First-principles data

H-doped anatase TiO2 (I41/amd) with 1.56% of the O sites substituted (9.1×10²⁰ cm⁻³), periodic array of neutral dopants, at the undoped r2SCAN lattice, no spin-orbit coupling / LAK on r²SCAN geometries (remark: not checked against measurements) / theoretical host Eg without dopants: 2.745 eV
diamond-structure Si (Fd-3m) in which Se replaces 0.781% of the atoms (N_Se = 3.9×10²⁰ cm⁻³), periodic array of neutral dopants, at the undoped r2SCAN lattice, no spin-orbit coupling / LAK on r²SCAN geometries (remark: not checked against measurements) / theoretical host Eg without dopants: 1.136 eV
Zn2SnO4 (P4122) with Si on 6.25% of the Zn sites (1.5×10²¹ cm⁻³), periodic array of neutral dopants, site beside 4 O, at the undoped r2SCAN lattice, site symmetry 2, no spin-orbit coupling / TASK on r²SCAN geometries (remark: not checked against measurements) / theoretical host Eg without dopants: 2.892 eV
InAlP2 in space group P-4m2 doped to 6.8×10²⁰ cm⁻³ with S on the P sublattice (3.12% of sites), ordered alloy, periodic array of neutral dopants, at the undoped r2SCAN lattice, no spin-orbit coupling / TASK on r²SCAN geometries (remark: not checked against measurements; the band edge that is followed isn't the host's outermost in this method) / theoretical host Eg without dopants: 2.574 eV
ZnSe (F-43m) with Br replacing 3.12% of the Se atoms (6.9×10²⁰ cm⁻³), periodic array of neutral dopants, at the undoped r2SCAN lattice, no spin-orbit coupling / r2SCAN (remark: not checked against measurements) / theoretical host Eg without dopants: 1.851 eV
heavily thallium-doped ZnO (P63mc, 2.78% of the zinc replaced, 1.2×10²¹ dopant atoms/cm³), periodic array of neutral dopants, at the undoped r2SCAN lattice, no spin-orbit coupling / HSE06 on r²SCAN geometries (remark: not checked against measurements) / theoretical host Eg without dopants: 2.514 eV
α-Ga2O3 (R-3c) doped with H on 2.08% of the O sites (1.3×10²¹ cm⁻³), periodic array of neutral dopants, at the undoped r2SCAN lattice, no spin-orbit coupling / LAK on r²SCAN geometries (remark: not checked against measurements) / theoretical host Eg without dopants: 3.834 eV
V-doped 4H-SiC (P6₃mc, 1.3×10²¹ cm⁻³, 2.78% of Si sites substituted), periodic array of neutral dopants, site beside 4 C (quasi-cubic), at the undoped r2SCAN lattice, site symmetry m, no spin-orbit coupling / HSE06 on r²SCAN geometries (remark: not checked against measurements) / theoretical host Eg without dopants: 3.137 eV